Calculated properties

Task: estimate the r²SCAN result for PdAu₄Ag₅ (space group P4/mmm, No. 123).
Answer: density of electronic states g(E) within roughly 0.4 eV on either side of the Fermi level 0.308 states/eV per atom

Task: estimate the PBEsol result for a neutral Fe vacancy (next to 4 Fe, 6 Ni and 2 Pt) in Fe6PtNi5 (space group Cmmm) (36-atom cell).
Answer: density of electronic states g(E) within roughly 0.4 eV on either side of the Fermi level 0.892 states/eV per atom, spin polarization near the Fermi level -30.16 %, net magnetic moment of the simulation cell (spin only) 55.1 μ_B and highest spin magnetic moment among all atomic sites 2.756 μ_B

Task: estimate the HLE17 result for a neutral Se-on-Mo antisite (site 1 of 3) in NbMo₃S₄Se₄ (space group Pmm2, No. 25) (24-atom cell).
Answer: density of electronic states g(E) within roughly 0.4 eV on either side of the Fermi level 0.495 states/eV per atom

Q: What does PBEsol give for ordered Sn₀.₄Ge₀.₃Si₀.₃ (space group Cm, No. 8)?
A: The density of electronic states g(E) within roughly 0.4 eV on either side of the Fermi level is 0.177 states/eV per atom.

Task: estimate the r²SCAN result for a neutral Sn vacancy defect (site 1 of 3) in La₂AgAu₃Sn₄ (space group P4̄m2, No. 115) (30-atom cell).
Answer: density of electronic states g(E) within roughly 0.4 eV on either side of the Fermi level 0.362 states/eV per atom

Task: estimate the vdW-DF-cx result for a neutral B-on-Pd antisite in MgRh₂PdB (space group P4/mmm, No. 123) (30-atom cell).
Answer: density of electronic states g(E) within roughly 0.4 eV on either side of the Fermi level 0.644 states/eV per atom

Task: estimate the LDA result for Zn substituting for Ni (next to 2 Co, 2 Mn, 6 Ni and 2 Pd) in MnCoPd3Ni3 (space group P4mm) (1 in 12).
Answer: density of electronic states g(E) within roughly 0.4 eV on either side of the Fermi level 1.226 states/eV per atom, spin polarization near the Fermi level -45.43 %, net magnetic moment of the simulation cell (spin only) 31.17 μ_B and highest spin magnetic moment among all atomic sites 3.373 μ_B

Q: What does r²SCAN give for Zr on the La site in LaCoIn₅ (space group P4/mmm, No. 123) (1 in 4)?
A: The density of electronic states g(E) within roughly 0.4 eV on either side of the Fermi level is 0.431 states/eV per atom.